Computed values

PBEsol predicts that ordered In₀.₆Sc₀.₄N (space group #12) (uniaxially strained by +3% along [001], zero transverse strain) has an electron effective mass m* of 0.17 m₀.
LDA predicts that 1T-HfS2 (space group P-3m1) (-2% uniaxial strain along [0001]) has an electron effective mass m* of 0.56 m₀.